Task: estimate the LAK on r2SCAN geometries result for a Zn atom (bonded to 3 O; to 4 O without the defect; 2.34 Å from the defect) at an O vacancy holding two H (charge 0; as two H on metals; the missing O was bonded to 2 In, 1 Ga and 1 Zn; nearest metals Ga at 1.8 Å, In at 2.2 Å, In at 2.3 Å, Zn at 2.3 Å and In at 3.6 Å) in amorphous InGaZnO4 (cooled at 270 K/ps) (remark: such values missed their lab check; a learned potential made the glass).
Answer: C_Q(⁶⁷Zn) 48.1 MHz